FePSe in P21/c, #14, uniaxial [001] strain of +1.5% by GAM (remark: doubtful: the gap is so narrow that the bands may be inverted) => conduction-band effective mass 2.24 m_e
As2CeCoNi in P4/nmm, #129 by PBEsol => average volume per atom 15.7 Å3/atom